Calculated properties

Task: estimate the rev-vdW-DF2 result for an ordered Cd0.8Hg0.2Te(100) slab in I-4m2, #119 (film 4.6 angstroms in thickness).
Answer: E_vac − E_CBM 3.50 eV

Q: What does DFT-HSE06 give for BaWO3 in Pm-3m?
A: The D(E) averaged from about 0.4 eV below to about 0.4 eV above E_F is 0.267 states/eV per atom.

Task: estimate the HSE06+D3 result for a 2D sheet of As2O3 in C2, #5 (thickness of 4 layers).
Answer: E_vac − E_CBM 1.79 eV

Q: What does HSEsol give for a B atom occupying a C lattice site (B_{C}) (next to 3 Hf and 3 V) in VHf2C3 in P-3m1, #164 (substitution level 1/12)?
A: The D(E) averaged from about 0.4 eV below to about 0.4 eV above E_F is 0.241 states/eV per atom.

Task: estimate the N12 result for Mo6NbTaTi in Fmm2, #42.
Answer: D(E) averaged from about 0.4 eV below to about 0.4 eV above E_F 0.743 states/eV per atom

Task: estimate the r2SCAN+D4 result for Al6Ga10PSe13S2 in P3m1, #156 (pair in the middle configuration) (remark: doubtful: the reference from which the result counts may be unsound).
Answer: pair interaction energy E_int (negative values indicate attraction) -0.337 eV

Q: What does PET-OMat-S (machine-learned potential) give for the neutral Y self-interstitial (Y_{i}) in Y8GeP3Te4 in R-3m, #166 (supercell size: 32 atoms, reference: pure elements)?
A: The defect formation enthalpy ΔH_f is 4.04 eV.

Task: estimate the WC result for Co substituting for Al in chalcopyrite AgAlSe2 in I-42d (25% Co) (remark: doubtful: the moment doesn't fit the electron count, so bands are partly filled on this k-mesh).
Answer: calculated E_gap (HOMO-LUMO) 0.000 eV

Q: What does DFT-PBEsol give for a Cu atom occupying a Ru lattice site (Cu_{Ru}) in AuRuNb6 in Pm-3, #200 (substitution level 1/4)?
A: The ΔE_sub is 1.29 eV.

Q: What does HISS give for a neutral missing Te atom (v_{Te}) (site 1 of 3) in ordered Mg0.25Hg0.75Te in Pmn2_1, #31 (supercell size: 32 atoms)?
A: The calculated largest eigenvalue gap in the neighborhood of the Fermi level is 1.533 eV and the calculated E_gap (HOMO-LUMO) is 1.533 eV.

Q: What does PET-OMAD-S (machine-learned potential) give for Zn5Au2Rh in Fmmm, #69?
A: The atomic volume is 14.3 Å3/atom.

Q: What does DFT (LDA) give for a neutral missing P atom (v_{P}) in a sheet of AsP (supercell size: 32 atoms) (remark: doubtful: a missing or small moment may come from starting with too little spin, or none)?
A: The work function φ is 5.49 eV.

Task: estimate the LDA+U result for a Lu atom occupying a Sc lattice site (Lu_{Sc}) in Pt9NbSc2 in P4/mmm, #123 (substitution level 1/4).
Answer: D(E) averaged from about 0.4 eV below to about 0.4 eV above E_F 0.402 states/eV per atom

Task: estimate the DFT-r2SCAN result for a neutral C interstitial (C_{i}) in Al2Ga4Ca3 in C2/m, #12 (supercell size: 27 atoms).
Answer: D(E) averaged from about 0.4 eV below to about 0.4 eV above E_F 0.347 states/eV per atom

Q: What does DFT-r2SCAN give for Co9B2Ge4 in I-42m, #121?
A: The cell parameter a is 8.662 angstrom and the lattice parameter c is 4.272 angstrom.

Task: estimate the DFT (LDA) result for Ni substituting for Cu in AgCuIn4 in Fmmm (1 in 4).
Answer: D(E) averaged from about 0.4 eV below to about 0.4 eV above E_F 0.392 states/eV per atom

Q: What does r2SCAN+SOC give for MgCaBa3 in Cmcm, #63?
A: The enthalpy of formation is 0.04 eV atom⁻¹.

Q: What does PET-MAD-S 1.6 (machine-learned potential) give for a neutral Pd-on-Nb antisite (8-fold site) in Ta5Nb4Pd in P4/mmm (40-atom cell, from the pure elements)?
A: The defect formation enthalpy ΔH_f is -0.55 eV.

Task: estimate the DFT-HSE06 result for an In atom occupying a Si lattice site (In_{Si}) in Pt6Ca2Si3 in P31m, #157 (substitution level 1/9).
Answer: ΔE_sub 1.32 eV

Task: estimate the evGW0@r2SCAN result for orthorhombic TaLaO4.
Answer: calculated largest eigenvalue gap in the neighborhood of the Fermi level 5.592 eV and calculated E_gap (HOMO-LUMO) 5.592 eV

Q: What does optB86b-vdW give for Sc2S3 in C2/c, #15 (remark: doubtful: it includes the strain energy of another functional's geometry)?
A: The enthalpy of formation is -2.09 eV atom⁻¹.
When Sc2S3 (Fddd) is measured, the formation enthalpy is -1171.5 kJ/mol (298 K).

Task: estimate the DFT-HSE06 result for a Pt3Sb2(110) slab in Ibam, #72 (film 16.7 angstroms in thickness).
Answer: calculated VBM–CBM gap 0.00 eV

Q: What does DFT-PBEsol give for a Cl atom occupying an O lattice site (Cl_{O}) (6-fold site) in Bi4Ca10O3 in I4/mmm, #139 (substitution level 1/6)?
A: The mean dopant–neighbour distance over the 6 closest atoms is 2.769 angstrom and the lattice volume change on a per-atom basis is 5.421 %.

Task: estimate the r2SCAN+D3(BJ) result for rhombohedral BiI3 in R-3.
Answer: enthalpy of formation -0.80 eV atom⁻¹
In the lab, it shows a formation enthalpy of -150 kJ/mol (298 K).

Q: What does optB88-vdW+U give for a vanadium atom occupying a Zr lattice site in PdZrBa2O6 in Fm-3m, #225 (substitution level 1/4) (remark: doubtful)?
A: The total spin moment per cell is 0.405 μB and the maximum atom-resolved spin moment is 0.143 μB.

Q: What does r2SCAN+D3(BJ) give for a Zn2Au2Sr(100) slab in I4/mmm, #139 (film 4.2 angstroms in thickness)?
A: The surface energy σ is 1.07 J m⁻².

Task: estimate the DFT-r2SCAN result for Au substituting for Rh in Mg3YRhNi7 in R3m (1 in 4).
Answer: cell parameter a 4.838 angstrom, lattice parameter c 24.59 angstrom, mean dopant–neighbour distance over the 12 closest atoms 2.754 angstrom and lattice volume change on a per-atom basis 0.697 %

Q: What does DD-r2SCANH give for Hg substituting for Ag in AgCNS in Pnnm (1 in 8)?
A: The calculated E_gap (HOMO-LUMO) is 1.830 eV, the total spin moment per cell is 1 μB and the maximum atom-resolved spin moment is 0.302 μB.

Task: estimate the AM05 result for V3NbO10 in P1, #1 (remark: doubtful: it includes the strain energy of another functional's geometry).
Answer: enthalpy of formation -2.51 eV atom⁻¹

Q: What does DFT-PBEsol give for a RuMoGe(11-20) slab in P-6m2, #187 (film 4.2 angstroms in thickness)?
A: The calculated VBM–CBM gap is 0.00 eV.

Q: What does PET-OMat-S (machine-learned potential) give for a Cd atom occupying a Li lattice site (Cd_{Li}) in CuLi2AsS4 in I-42m, #121 (substitution level 1/8)?
A: The ΔE_sub is 1.36 eV.

Task: estimate the DFT-r2SCAN result for MgCN2 in R-3m, #166.
Answer: calculated largest eigenvalue gap in the neighborhood of the Fermi level 4.246 eV and calculated E_gap (HOMO-LUMO) 4.246 eV